Calculated properties

substrate-free HfO<sub>2</sub> film with a thickness of 6 cation layers, cut parallel to the (100) plane of the polar Pca21 crystal, polar axis c, 1×2 cell, bare, doped with 2 N for O and 1 O vacancy per 51 Å² cell, dopants in the second cation layer by r²SCAN+rVV10 (remark: not checked against measurements) => mean number of cations bound to N 4, mean bond length of N 2.115 Å, mean Bader charge of N -1.69 e, shortest distance from N to N 3.94 Å, shortest distance from N to O vacancy 2.50 Å, mean change in the bond vectors far from the dopants 0.05 Å
protonation of adsorbed acac by H<sub>2</sub>O* to form Hacac* and OH* on Mo(321), Hacac: acetylacetone (enol), acac: acetylacetonate by r²SCAN+rVV10//rev-vdW-DF2 (remark: the same calculation in rev-vdW-DF2 missed its lab check) => activation barrier from the separately adsorbed reactants 0.40 eV